Calculated properties

| crystal | space group | case | lab value | theory | calculated band-gap energy [eV] |
|---|---|---|---|---|---|
| Ge5Si10C | P3m1 | +2% biaxial strain in the (0001) plane | - | GFN1-xTB (tight binding) | 0.0 |
| orpiment (diarsenic trisulfide) | - | - | band gap 2.5 eV (monoclinic) | HSE06+D3(BJ) | 2.8 |
| Cr2BiTe6 | #162 | ↑↓↑↓ spin stacking of (0001) planes | - | DFT (LDA) | 0.0 |
| Cs4Ta3NbO12 | #229 | - | - | r²SCANh | 2.8 |
| HfTiS3Se | #8 | - | - | r²SCANh | 1.0 |
| ZrRhGa | P-62m | - | - | HISS | 0.0 |
| monoclinic benzene (C6H6) | - | - | - | DD-RSH-CAM | 7.2 |
| C22H17N | C2 | at 2 GPa | - | DFT (LDA) | 2.7 |